DFT results

LAK on r2SCAN geometries gives an In atom (neighbours O at 2.05, 2.06, 2.12, 2.16 and 2.20 Å; nearest metal Zn at 3.10 Å; 5.12 Å from the defect) at an O vacancy (charge +1; the missing O was bonded to 1 Ga and 2 Zn; nearest metals Ga at 1.5 Å, Zn at 1.8 Å, Zn at 2.1 Å, Zn at 3.4 Å and Ga at 3.6 Å) in low-density amorphous structure of InGaZnO4 at 5.24 grams per cubic centimetre (remark: a learned potential made the glass; this form is never the stable one in HSE06) a local s spin magnetization inside the PAW sphere of 0.003 electrons, a p-projected spin density integrated over the atomic PAW sphere of 0.002 electrons and a d-orbital spin population in the atom's PAW sphere of 0.001 electrons.